With r2SCAN+U, we obtain for tetragonal NiTiTeO6 (P42nm) a maximum magnetic moment on an individual atom of 1.71 μ_B, a saturation magnetic polarisation J_s of 0.00 T and a ferromagnetic stabilization energy relative to the lowest competing magnetic order of -5 meV per magnetic atom.
With r2SCANh, we obtain for monoclinic Nb12O29 (remark: the magnetic order is undecided) a maximum magnetic moment on an individual atom of 0.14 μ_B and a saturation magnetic polarisation J_s of 0.03 T.
Calculations on cubic Fe2TiIn (Fm-3m) with revTPSS yield a maximum magnetic moment on an individual atom of 0.66 μ_B, a saturation magnetic polarisation J_s of 0.19 T, an absolute spin polarisation at the Fermi level of 85 % and a ferromagnetic stabilization energy relative to the lowest competing magnetic order of 17 meV per magnetic atom.
Calculations on orthorhombic CoNiSi (Pnma) with r2SCAN (remark: the magnetic order is undecided) yield a maximum magnetic moment on an individual atom of 1.16 μ_B, a saturation magnetic polarisation J_s of 0.46 T, an absolute spin polarisation at the Fermi level of 1 % and a ferromagnetic stabilization energy relative to the lowest competing magnetic order of 0.0 meV per magnetic atom.